Within r2SCAN on r2SCAN+rVV10 geometries, an O atom (in C8H10O2Ru; bonded to C, and to 2 W of the surface) of the adsorbed product of the step Ru(dmbd)(CO)3 → Ru(dmbd)(CO)2* + CO* (dmbd = 2,3-dimethylbutadiene) on clean W(110) (0.88 nm⁻² coverage) (remark: the product may have lower forms) is found to have a net Bader charge of the oxygen atom in the ground state of -1.16 e, a net Bader charge of the core-ionized oxygen atom, core-hole charge included of -0.77 e and a Bader electrons gained by the adsorbate upon core-hole creation (overestimates the charge transfer) of 0.80.
Within r2SCAN+rVV10, a free-standing (010) slab of monoclinic (P21/c) HfO2 with 6 cation layers (after adsorption of 3 H2O per 26 Å² on each of the two surfaces) (remark: not checked against measurements; some molecules are loosely bound and turn easily; sensitive to the arrangement of H; the k-mesh can miss a band edge) is found to have an electron affinity (EA) based on the bulk conduction band edge, averaged over the top and bottom surfaces of 1.15 eV.
Within ωB97M-V/SMD//B3LYP-D4, the aqueous oxidation of the Ge-Si bond of GeH(SiH3)(OH)-SiH3 (a cluster model of SiGe) by H2O2 (3 further explicit waters, etchant at 1 mol/L, multistep oxidation) (remark: this method missed its lab check) is found to have a Gibbs free energy of the reactant complex relative to the separated reactants at 25 °C of 18.8 kJ/mol, a Gibbs free energy of the first transition state (Si-O bond formation and 2 H transfers) relative to the separated reactants at 25 °C of 84.4 kJ/mol, a Gibbs free energy of the first intermediate (bond intact) relative to the separated reactants at 25 °C of 54.1 kJ/mol, a ΔG‡(TS2) with respect to the separated reactants for Ge–Si bond scission at 25 °C of 87.0 kJ/mol, a G_rel of Int2 (bond cleaved without replacement, T = 25 °C, isolated reactants as zero) of 49.9 kJ/mol and a Gibbs energy of the third transition state relative to the separated reactants (Ge-O forms and O-O breaks, 25 °C) of 81.9 kJ/mol.
Within rev-vdW-DF2, the reaction SiCl3N(C(CH3)(NCH(CH3)2))(CH(CH3)2)* → SiCl2N(C(CH3)(NCH(CH3)2))(CH(CH3)2)* + Cl* on Si-terminated CoSi2(111) (remark: this method missed its lab check) is found to have a transition-state level on the energy profile, with the gas-phase reactant as zero of 0.75 eV.